DFT results

low-density a-InGaZnO₄ (ρ = 4.75 g/cm³), O atom (bonded to 1 In and 2 Zn; 3.03 Å from the defect) at an O vacancy holding one H (charge +1; as H on metal; the missing O was bonded to 2 In and 1 Zn; nearest metals In at 2.1 Å, Zn at 2.5 Å, In at 2.6 Å, Zn at 2.9 Å and Zn at 3.7 Å) | DFT-r2SCAN (remark: not checked against measurements; a learned potential made the glass; without the cell's charged background, about 0.2 eV higher per unit of positive charge; with the core hole its sign may differ) | O 1s binding energy shift in the initial-state approximation, relative to the O mean in the pristine film: -0.11 eV | O 1s binding energy shift in the initial-state approximation, relative to the same atom without the defect: 0.33 eV